Q: What does PBEsol give for vanadium substituting for Ti in a sheet of TiBr2 (8.33% V doping)?
A: The net μ_spin per cell is 1 μB and the maximum spin magnetic moment on a single atom is 0.498 μB.

Task: estimate the HSE06 result for the W_Mo defect in PrTlMo2O8 (space group P4/nnc) (on 1 of 4 sublattice sites).
Answer: net μ_spin per cell 4 μB and maximum spin magnetic moment on a single atom 1.891 μB

Task: estimate the TM result for a neutral Li vacancy in Cs2Li2ThSe4 (space group C2/m) (27-atom cell).
Answer: net μ_spin per cell 0.988 μB and maximum spin magnetic moment on a single atom 0.136 μB

Task: estimate the LDA result for the v_Sb^{0} defect (site 3 of 4) in In3Al2AsSb4 (space group Imm2) (30 atoms per supercell) (remark: doubtful).
Answer: net μ_spin per cell 0.000 μB and maximum spin magnetic moment on a single atom 0.000 μB

Q: What does PBEsol give for the Va_P^{0} defect in CrVP2O8F2 (space group P-1) (28 atoms per supercell)?
A: The net μ_spin per cell is 1 μB and the maximum spin magnetic moment on a single atom is 0.771 μB.

Task: estimate the LDA result for the v_Al^{0} defect in InGaAlN3 (space group P3m1) (24 atoms per supercell) (remark: doubtful: the moment doesn't fit the electron count, so bands are partly filled on this k-mesh).
Answer: net μ_spin per cell 2.756 μB and maximum spin magnetic moment on a single atom 0.260 μB

Task: estimate the PBEsol result for the Pd_In defect in thortveitite-type In2Si2O7 (on 1 of 6 sublattice sites).
Answer: net μ_spin per cell 1 μB and maximum spin magnetic moment on a single atom 0.575 μB

Task: estimate the MS1 result for the v_H^{0} defect (site 2 of 2) in tetragonal Mg2CoH5 (32 atoms per supercell).
Answer: net μ_spin per cell 1 μB and maximum spin magnetic moment on a single atom 0.623 μB

Task: estimate the r²SCAN result for In substituting for Ti (site 2 of 2) in Sr2Ti3O8 (space group C2/m) (1 in 6).
Answer: net μ_spin per cell 1 μB and maximum spin magnetic moment on a single atom 0.472 μB

Task: estimate the r²SCAN result for the v_Te^{0} defect in Pb2SeTe (space group P4/nmm) (32 atoms per supercell).
Answer: net μ_spin per cell 0.000 μB and maximum spin magnetic moment on a single atom 0.000 μB

Task: estimate the PBEsol result for the Ir_Ta defect in Ta2O5 (space group Cmmm) (on 1 of 8 sublattice sites) (remark: doubtful: the moment doesn't fit the electron count, so bands are partly filled on this k-mesh).
Answer: net μ_spin per cell 1.778 μB and maximum spin magnetic moment on a single atom 0.670 μB

Q: What does optB86b-vdW give for As substituting for S in SiSSe (space group C2/m) (6.25% As)?
A: The net μ_spin per cell is 1 μB and the maximum spin magnetic moment on a single atom is 0.333 μB.

Task: estimate the r²SCAN+rVV10 result for the As_S defect (site 6 of 6) in HfTiPtS6 (space group P3m1) (on 1 of 24 sublattice sites) (remark: doubtful: the moment doesn't fit the electron count, so bands are partly filled on this k-mesh).
Answer: net μ_spin per cell 0.750 μB and maximum spin magnetic moment on a single atom 0.205 μB

Task: estimate the r²SCAN+rVV10 result for the Co_Cu defect in Cu2Al2S3Se (space group C2) (on 1 of 8 sublattice sites).
Answer: net μ_spin per cell 2 μB and maximum spin magnetic moment on a single atom 1.777 μB

Q: What does r²SCAN+D3(BJ) give for the v_Mg^{0} defect in K2Mg2Si2O7 (space group P-31m) (39 atoms per supercell)?
A: The net μ_spin per cell is 2 μB and the maximum spin magnetic moment on a single atom is 0.222 μB.

Q: What does r²SCAN+rVV10 give for the Sn_Al defect (site 6 of 6) in Al2O3 (space group Pm) (on 1 of 12 sublattice sites)?
A: The net μ_spin per cell is 1 μB and the maximum spin magnetic moment on a single atom is 0.190 μB.

Task: estimate the r²SCAN+rVV10 result for the v_Al^{0} defect (site 1 of 5) in InAl5Sb6 (space group P3m1) (48 atoms per supercell) (remark: doubtful).
Answer: net μ_spin per cell 0.999 μB

Q: What does r²SCAN give for the v_C^{0} defect in Y2CN2O2 (space group P63/mmc) (42 atoms per supercell)?
A: The net μ_spin per cell is 2 μB and the maximum spin magnetic moment on a single atom is 0.410 μB.

Task: estimate the r²SCAN+rVV10 result for W substituting for Mn in a sheet of MgMn2O8 (1 in 6).
Answer: net μ_spin per cell 1 μB

Q: What does r²SCAN give for As substituting for Te in Fr2ZnTe2 (space group C2/c) (1 in 12)?
A: The net μ_spin per cell is 1 μB and the maximum spin magnetic moment on a single atom is 0.420 μB.

Q: What does LDA give for the Sb_Cd defect in CdCr2S4 (space group I41/amd) (on 1 of 4 sublattice sites) (remark: doubtful: the moment doesn't fit the electron count, so bands are partly filled on this k-mesh)?
A: The net μ_spin per cell is 24.78 μB and the maximum spin magnetic moment on a single atom is 3.328 μB.

Q: What does LDA give for a neutral Al vacancy (site 5 of 5) in Ga2Al5P4As3 (space group P1) (28-atom cell) (remark: doubtful: the moment doesn't fit the electron count, so bands are partly filled on this k-mesh)?
A: The net μ_spin per cell is 0.664 μB and the maximum spin magnetic moment on a single atom is 0.188 μB.

Task: estimate the PBEsol result for the Ni_Cu defect in 3R β-CuCNS (space group R3m) (on 1 of 8 sublattice sites) (remark: doubtful: the moment doesn't fit the electron count, so bands are partly filled on this k-mesh).
Answer: net μ_spin per cell 0.776 μB and maximum spin magnetic moment on a single atom 0.442 μB

Q: What does rVV10 give for the v_Zn^{0} defect in ZnO (space group Pbca) (32 atoms per supercell) (remark: doubtful: the moment doesn't fit the electron count, so bands are partly filled on this k-mesh)?
A: The net μ_spin per cell is 1.84 μB and the maximum spin magnetic moment on a single atom is 0.216 μB.

Q: What does BEEF-vdW give for the As_O defect (5-fold site) in orthorhombic CaTiO3 (on 1 of 24 sublattice sites)?
A: The net μ_spin per cell is 1 μB and the maximum spin magnetic moment on a single atom is 0.336 μB.

Q: What does r²SCAN+D3(BJ)-ATM give for a neutral H vacancy (site 1 of 5) in KMgH9C2O10 (space group P-1) (46-atom cell)?
A: The net μ_spin per cell is 1 μB and the maximum spin magnetic moment on a single atom is 0.282 μB.

Task: estimate the PBEsol result for the Ba_Cs defect in Cs2ThCl6 (space group Fm-3m) (on 1 of 8 sublattice sites).
Answer: net μ_spin per cell 1 μB and maximum spin magnetic moment on a single atom 0.139 μB

Q: What does r²SCAN+D3(BJ) give for the Al_Cd defect (site 2 of 6) in CdO (space group P3m1) (on 1 of 24 sublattice sites) (remark: doubtful)?
A: The net μ_spin per cell is 0.496 μB and the maximum spin magnetic moment on a single atom is 0.013 μB.

Task: estimate the PBEsol result for the Na_Zn defect in ilmenite ZnSnO3 (on 1 of 8 sublattice sites).
Answer: net μ_spin per cell 1 μB and maximum spin magnetic moment on a single atom 0.044 μB

Q: What does N12 give for the Cr_Al defect in cubic AlN (space group F-43m) (on 1 of 27 sublattice sites)?
A: The net μ_spin per cell is 3.001 μB and the maximum spin magnetic moment on a single atom is 2.398 μB.

Q: What does r²SCAN give for the Sb_S defect (site 4 of 6) in HfSnS3Se (space group P3m1) (on 1 of 18 sublattice sites) (remark: doubtful: the moment doesn't fit the electron count, so bands are partly filled on this k-mesh)?
A: The net μ_spin per cell is 0.750 μB and the maximum spin magnetic moment on a single atom is 0.215 μB.

Q: What does WC give for the As_Se defect (next to 1 Ge and 1 Si) in SnGe2SiSe8 (space group P-4) (on 1 of 16 sublattice sites)?
A: The net μ_spin per cell is 1 μB and the maximum spin magnetic moment on a single atom is 0.267 μB.